At the GGA-PBEsol level, RbRh3O6 in #12 shows a mean distance from the Rh site to its 6 nearest neighbours of 2.002 Å.